{"compound": "Tl2SnGeCl6", "space_group": "P4/mmm", "system": "at 8 GPa", "method": "r²SCAN", "calculated band gap [eV]": 0.00}